{"formula": "Ba2InIrO6", "sg": "C2/m, No. 12", "case": "(001) face, outermost layer a half layer of In, subsurface BaO, from the bulk band edges", "xc": "HSE06", "IP [eV]": 4.65}
{"formula": "AgScP2Se6", "sg": "P-31c, No. 163", "case": "(0001) face, outermost layer 3 Se, subsurface P, from the bulk band edges", "xc": "HSE06", "IP [eV]": 6.19}
{"formula": "Ba2Sn3O8", "sg": "C2/m", "case": "(110) surface, ending in O over O and Ba, from the bulk band edges", "xc": "r²SCAN", "IP [eV]": 5.40}
{"formula": "Rb2AgNbS4", "sg": "Fddd, No. 70", "case": "(011) face, outermost layer Rb, subsurface S, from the bulk band edges", "xc": "r2SCAN+rVV10", "IP [eV]": 4.43}
{"formula": "Ba8Bi4OF2", "sg": "I4/mmm", "case": "(101) surface, ending in BaO over Ba, from the bulk band edges", "xc": "HSE06", "IP [eV]": 2.38}
{"formula": "Sn(SCN)F", "sg": "Pnma, No. 62", "case": "(011) face, outermost layer S, subsurface C, from the bulk band edges", "xc": "r2SCAN+rVV10", "IP [eV]": 5.99}
{"formula": "Ca3Mo2O7", "sg": "Cc, No. 9", "case": "(110) face, outermost layer O (out of CaO), subsurface Ca (out of CaO) and MoO3, from the bulk band edges", "xc": "HSE06", "IP [eV]": 3.91}
{"formula": "double perovskite Bi2NiMnO6", "sg": "P21/c, No. 14", "case": "(10-1) face, outermost layer a half layer of O, subsurface a half layer of O, O, Bi2NiMn, O, 2 O, 2 O and O, from the bulk band edges", "xc": "HSE06", "IP [eV]": 5.72}
{"formula": "Rb5InPb8", "sg": "R-3m, No. 166", "case": "(0001) face, outermost layer a half layer of Rb, subsurface Pb, from the bulk band edges", "xc": "r²SCAN", "IP [eV]": 2.12}
{"formula": "CoAuF6", "sg": "P-1, No. 2", "case": "(010) face, outermost layer F, subsurface F and F, from the bulk band edges", "xc": "r2SCAN+U+rVV10", "IP [eV]": 9.22}
{"formula": "BiSiTe3", "sg": "P-31m", "case": "(10-13) surface, ending in Te over Te, half a plane of Si2Te2, Bi, Te and Te, from the bulk band edges", "xc": "HSE06", "IP [eV]": 5.19}
{"formula": "SrBi2Ta2O9", "sg": "Aea2", "case": "(100) surface, ending in half a plane of O over SrBi2Ta2O3, from the bulk band edges", "xc": "r²SCAN", "IP [eV]": 7.17}
{"formula": "RhSbS", "sg": "P213, No. 198", "case": "(110) face, outermost layer S, subsurface Rh, from the bulk band edges", "xc": "r²SCAN", "IP [eV]": 5.21}
{"formula": "Ag2TiO3", "sg": "C2/c, No. 15", "case": "(31-1) face, outermost layer a half layer of O, subsurface a half layer of O and Ag, from the bulk band edges", "xc": "r²SCAN", "IP [eV]": 6.25}
{"formula": "spinel MgIn2S4", "case": "(110) face, outermost layer a half layer of S, subsurface a half layer of In, a half layer of S and MgInS2, from the bulk band edges", "xc": "r²SCAN", "IP [eV]": 6.88}
{"formula": "TlCdBr3", "sg": "Pnma, No. 62", "case": "(101) face, outermost layer Br, subsurface Tl, from the bulk band edges", "xc": "HSE06", "IP [eV]": 6.88}
{"formula": "Rb2MnCl4", "sg": "I4/mmm, No. 139", "case": "(110) face, outermost layer a half layer of Cl, subsurface Rb2MnCl2, from the bulk band edges", "xc": "r2SCAN+U+rVV10", "IP [eV]": 6.81}
{"formula": "NaMgAs", "sg": "P4/nmm, No. 129", "case": "(001) face, outermost layer Na, subsurface As, from the bulk band edges", "xc": "r²SCAN", "IP [eV]": 3.06}
{"formula": "MgGa2TeO6", "sg": "C2/c", "case": "(110) surface, ending in O over Ga and O, from the bulk band edges", "xc": "HSE06", "IP [eV]": 7.89}
{"formula": "Na2MgSn", "sg": "P63/mmc, No. 194", "case": "(0001) face, outermost layer Na, subsurface MgSn, from the bulk band edges", "xc": "r²SCAN", "IP [eV]": 2.29}
{"formula": "β-CaB4O7", "case": "(110) face, outermost layer BO, subsurface 2 O, from the bulk band edges", "xc": "r²SCAN", "IP [eV]": 7.24}
{"formula": "Ba2CuSi2O7", "sg": "P-421m, No. 113", "case": "(001) face, outermost layer 2 Ba, subsurface 2 O, from the bulk band edges", "xc": "HSE06", "IP [eV]": 3.62}
{"formula": "CaNbF6", "sg": "C2/m, No. 12", "case": "(11-1) face, outermost layer F, subsurface CaNbF4, from the bulk band edges", "xc": "r²SCAN", "IP [eV]": 4.60}
{"formula": "CoFeO(PO4)", "sg": "Pnma", "case": "(001) surface, ending in 2 O over Fe, from the bulk band edges", "xc": "r2SCAN+U", "IP [eV]": 6.66}
{"formula": "A-site-ordered perovskite LaMn3Cr4O12", "case": "(110) face, outermost layer 2 O, subsurface O, from the bulk band edges", "xc": "r2SCAN+U", "IP [eV]": 5.84}
{"formula": "La2W3O12", "sg": "C2/c", "case": "(010) surface, ending in 4 O over 2 O, from the bulk band edges", "xc": "r²SCAN", "IP [eV]": 7.79}
{"formula": "Y6ZnGe2S14", "sg": "P3, No. 143", "case": "(10-10) face, outermost layer S, subsurface S and Y, from the bulk band edges", "xc": "HSE06", "IP [eV]": 6.56}
{"formula": "In4AsP3", "sg": "Amm2", "case": "(010) surface, ending in In2AsP over In2P2, from the bulk band edges", "xc": "HSE06", "IP [eV]": 5.45}
{"formula": "roquesite (CuInS2)", "case": "(110) face, outermost layer S, subsurface CuIn, from the bulk band edges", "xc": "r²SCAN", "IP [eV]": 5.16, "observed": "CuInS2 (I-42d): ionisation energy = 5.05 eV"}
{"formula": "Li2CoGeS4", "sg": "Pc", "case": "(011) surface, ending in half a plane of Li over LiS, from the bulk band edges", "xc": "HSE06", "IP [eV]": 6.55}
{"formula": "CsGaTe2", "sg": "C2/c", "case": "(110) surface, ending in GaTe2 over CsTe, from the bulk band edges", "xc": "HSE06", "IP [eV]": 4.96}
{"formula": "Mg2MnTe3", "sg": "Cc, No. 9", "case": "(010) face, outermost layer MgMnTe2, subsurface Mg2Te2, from the bulk band edges", "xc": "HSE06", "IP [eV]": 6.26}